{"compound": "Ba7Pt2Bi2", "space_group": "Imm2", "method": "r2SCAN+rVV10", "calculated band gap [eV]": 0.00}
{"compound": "Ba-Pd-Pt compound Ba6PdPt2", "space_group": "P-3m1", "method": "r2SCAN+rVV10", "calculated band gap [eV]": 0.00}
{"compound": "B3O2F5", "space_group": "P21", "method": "hybrid DFT (HSE06)", "calculated band gap [eV]": 10.85}
{"compound": "thallium zirconium telluride Tl4Zr3Te8", "space_group": "P4132", "method": "hybrid DFT (HSE06)", "calculated band gap [eV]": 1.28}